Computed values

Hf2Au8Zn (space group No. 71), (010) surface plane, film 9.8 angstroms in thickness by r2SCAN meta-GGA => near-Fermi-level density of states (DOS, window half-width ≈ 0.2 eV) 0.396 states/eV per atom
Ti2WGe2 (space group No. 127) by BEEF-vdW => near-Fermi-level density of states (DOS, window half-width ≈ 0.2 eV) 0.395 states/eV per atom
V2CoPd (space group No. 123), (110) surface plane, film 7.4 angstroms in thickness by MS-PBEl => near-Fermi-level density of states (DOS, window half-width ≈ 0.2 eV) 0.993 states/eV per atom
HfTaNb2C4 (space group R3m) by TM => near-Fermi-level density of states (DOS, window half-width ≈ 0.2 eV) 0.302 states/eV per atom
ThCr2Si2-type RbCo2Se2 (space group I4/mmm), (101) surface, 11.0 Å film by r2SCAN+rVV10 => near-Fermi-level density of states (DOS, window half-width ≈ 0.2 eV) 0.233 states/eV per atom, spin polarisation of the electronic states near the Fermi level -39.28 %, largest local spin magnetic moment μ_spin 2.203 μ_B
Ta2NiGe (space group No. 11), (100) surface plane, film 9.6 angstroms in thickness by DFT (PBEsol) => near-Fermi-level density of states (DOS, window half-width ≈ 0.2 eV) 0.812 states/eV per atom
TiZn3 (space group No. 194), (0001) surface plane, film 10.7 angstroms in thickness by DFT-LDA => near-Fermi-level density of states (DOS, window half-width ≈ 0.2 eV) 0.895 states/eV per atom
PdCuSn (space group No. 139), (001) surface plane, film 20.3 angstroms in thickness by DFT (PBEsol) (remark: doubtful) => near-Fermi-level density of states (DOS, window half-width ≈ 0.2 eV) 0.440 states/eV per atom
ScRuNiSi2 (space group No. 119) by DFT-LDA => near-Fermi-level density of states (DOS, window half-width ≈ 0.2 eV) 0.496 states/eV per atom
PdAu2 (space group R-3m), (11-20) surface, 5.7 Å film by HSE06 hybrid DFT => near-Fermi-level density of states (DOS, window half-width ≈ 0.2 eV) 0.339 states/eV per atom
Cu4Si (space group No. 87) by rev-vdW-DF2 => near-Fermi-level density of states (DOS, window half-width ≈ 0.2 eV) 0.265 states/eV per atom
HfSnS2Te2 (space group P2/m), sheet, 2 layers by HSE06+D3(BJ) => near-Fermi-level density of states (DOS, window half-width ≈ 0.2 eV) 0.102 states/eV per atom